First-principles data

DFT (r2SCAN) predicts that SrCu2SnSe4 (space group Ama2) has a net magnetization of 0.00 μB/atom.
r2SCAN+rVV10 gives BaNiO2 (space group Pnma, No. 62) a net magnetization of 0.00 μB/atom.
DFT (r2SCAN) predicts that LiB4 (space group I4_1/amd, No. 141) has a net magnetization of 0.00 μB/atom.
DFT (r2SCAN) gives Hf4Al3Ge5 (space group Pmm2, No. 25) a net magnetization of 0.00 μB/atom.
r2SCAN+rVV10 gives Li2Ca2SiTe (space group Pmc2_1, No. 26) a net magnetization of 0.00 μB/atom.
DFT (r2SCAN) predicts that ordered In0.75Ga0.25N (space group I-42m, No. 121) has a net magnetization of 0.00 μB/atom.
r2SCAN+rVV10 predicts that IrSiTe (space group Pbca, No. 61) has a net magnetization of 0.00 μB/atom.
DFT (r2SCAN) gives pyrochlore Y2Ge2O7 (space group Fd-3m, No. 227) a net magnetization of 0.00 μB/atom.